Within DFT (r2SCAN), orthorhombic CaMg6Ag6 (space group #71) is found to have an electrons per atom (filled shells, Ag 4d) of 9.9 and a band centre from the Fermi level (filled shells, Ag 4d) of -5.17 eV.
cubic Ra2LuSbO6 (space group #225) was studied in DFT (r2SCAN), where its electrons per atom (filled shells, Sb 5p) equals 1.1, its band centre from the valence band top (filled shells, Sb 5p) equals -4.06 eV, its electrons per atom (filled shells, O 2p) equals 5.2 and its band centre from the valence band top (filled shells, O 2p) equals -1.60 eV.
Within DFT (r2SCAN), monoclinic RbAu2Pb2 (space group #12) is found to have an electrons per atom (filled shells, Rb 4p) of 6.0, a band centre from the Fermi level (filled shells, Rb 4p) of -12.29 eV, an electrons per atom (filled shells, Au 5d) of 9.7, a band centre from the Fermi level (filled shells, Au 5d) of -4.51 eV, an electrons per atom (filled shells, Pb 6s) of 1.8 and a band centre from the Fermi level (filled shells, Pb 6s) of -8.47 eV.
Within DFT (r2SCAN), orthorhombic Ca2Ni3Ga5 (space group #72) is found to have an electrons per atom (filled shells, Ni 3d) of 8.9, a band centre from the Fermi level (filled shells, Ni 3d) of -1.88 eV, an electrons per atom (filled shells, Ga 4s) of 1.3, a band centre from the Fermi level (filled shells, Ga 4s) of -6.37 eV, an electrons per atom (filled shells, Ga 4p) of 2.5 and a band centre from the Fermi level (filled shells, Ga 4p) of -2.93 eV.
monoclinic (NH4)3(HSO4)(SO4) (space group #5) was studied in r2SCAN+rVV10, where its electrons per atom (filled shells, N 2p) equals 4.2, its band centre from the valence band top (filled shells, N 2p) equals -6.99 eV, its electrons per atom (filled shells, H 1s) equals 0.4, its band centre from the valence band top (filled shells, H 1s) equals -7.22 eV, its electrons per atom (filled shells, S 3p) equals 1.3 and its band centre from the valence band top (filled shells, S 3p) equals -5.93 eV.
Within DFT (r2SCAN), rhombohedral Y8ZnSe4S3 (space group #166) is found to have an electrons per atom (filled shells, Y 4d) of 2.2, an electrons per atom (filled shells, Zn 3d) of 9.9, a band centre from the Fermi level (filled shells, Zn 3d) of -7.26 eV, an electrons per atom (filled shells, Se 4p) of 4.6, a band centre from the Fermi level (filled shells, Se 4p) of -4.85 eV and an electrons per atom (filled shells, S 3p) of 4.6.
Within DFT (r2SCAN), Hf2TiNi3PdAs4 (space group Pm) is found to have an electrons per atom (filled shells, Pd 4d) of 9.1, a band centre from the Fermi level (filled shells, Pd 4d) of -4.27 eV, an electrons per atom (filled shells, As 4s) of 1.6, a band centre from the Fermi level (filled shells, As 4s) of -12.25 eV, an electrons per atom (filled shells, As 4p) of 3.8 and a band centre from the Fermi level (filled shells, As 4p) of -4.46 eV.
Within DFT (r2SCAN), tetragonal Zr2PtGa2 (space group #127) is found to have an electrons per atom (filled shells, Ga 4p) of 2.4 and a band centre from the Fermi level (filled shells, Ga 4p) of -2.98 eV.
Within r2SCAN+U, CuHgMn2O6 (space group C2/m) is found to have an electrons per atom (filled shells, O 2p) of 5.0 and a band centre from the valence band top (filled shells, O 2p) of -3.50 eV.
Within DFT (r2SCAN), orthorhombic Y4PuSe5 (space group #71) is found to have an electrons per atom (filled shells, Y 4d) of 2.1, an electrons per atom (filled shells, Pu 6d) of 2.2, an electrons per atom (filled shells, Pu 5f) of 5.7, a band centre from the Fermi level (filled shells, Pu 5f) of -0.85 eV, an electrons per atom (filled shells, Se 4p) of 4.5 and a band centre from the Fermi level (filled shells, Se 4p) of -5.14 eV.
Within DFT (r2SCAN), Nb14AlSn (space group P4/mmm) is found to have an electrons per atom (filled shells, Nb 4d) of 4.2, a band centre from the Fermi level (filled shells, Nb 4d) of -1.76 eV, an electrons per atom (filled shells, Al 3p) of 2.3, a band centre from the Fermi level (filled shells, Al 3p) of -2.52 eV, an electrons per atom (filled shells, Sn 5s) of 1.2 and a band centre from the Fermi level (filled shells, Sn 5s) of -8.51 eV.
rhombohedral ScPtAl4Ge2 (space group #166) was studied in DFT (r2SCAN), where its electrons per atom (filled shells, Sc 3d) equals 1.7, its band centre from the Fermi level (filled shells, Sc 3d) equals -2.45 eV, its electrons per atom (filled shells, Pt 5d) equals 9.0, its band centre from the Fermi level (filled shells, Pt 5d) equals -4.92 eV, its electrons per atom (filled shells, Al 3p) equals 2.0 and its band centre from the Fermi level (filled shells, Al 3p) equals -4.39 eV.